In₂Bi₃Se₇I(001) surface (space group Pnma) by r2SCAN+rVV10 → ionisation energy 5.82 eV
Ni₂CaSiAs (space group I4mm) by r2SCAN → G 58 GPa, modulus of elasticity in tension 147 GPa
Sr2CdAs2 (space group Cmc21) by HSE06+D3 → calculated bandgap energy 1.40 eV
Y2MnFeO6 (space group P21/c) by r2SCAN+U → net magnetization per magnetic atom after relaxation of the spin directions 0.00 Bohr magnetons
L12 Mn₃Sb (space group Pm-3m) by r2SCAN → ρ 7.31 g/cm³, energy relative to the most stable decomposition products 57 meV/atom, atomization energy per atom 3.13 eV atom⁻¹, N(EF) 0.75 per eV per atom
Be₃Mn (space group P4/mmm) by r2SCAN → ρ 3.93 g/cm³, energy relative to the most stable decomposition products 72 meV/atom, atomization energy per atom 3.77 eV atom⁻¹, N(EF) 0.32 per eV per atom
SrLi₂Cl₄ (space group I-42d) by r2SCAN → G 11 GPa, modulus of elasticity in tension 30 GPa
beryllium aluminum silicate (Be₃Al₂Si₆O₁₈) (space group P6/mcc), (10-12) face by r2SCAN → ionisation energy 7.70 eV
Sr3Co2O6 (space group R-3c) by HSE06 → average volume per atom 12.6 A^3/atom
Mn₄SiO₇TeCl₂ (space group P2₁/m) by r2SCAN+U+rVV10 → ΔEf -2.04 eV atom⁻¹
CuErBaSe₃ (space group Cmcm) by HSE06 → ρ 6.53 g/cm³, energy relative to the most stable decomposition products -56 meV/atom
α-tellurium dioxide(201) surface (space group P4₁2₁2) by r2SCAN → surface formation energy 0.47 J m-2
Ta₂Mg₂O₇ (space group P2₁/c) by r2SCAN → ΔEf -3.06 eV atom⁻¹
ErOI (space group P4/nmm) by r2SCAN+rVV10 (remark: 4f moments left out) → net magnetic moment μ 0.00 μ_B/atom
B2 ZnTi(111) surface by r2SCAN → work function φ 3.69 eV
IrNaS₂ (space group R-3m) by r2SCAN → ΔEf -0.85 eV atom⁻¹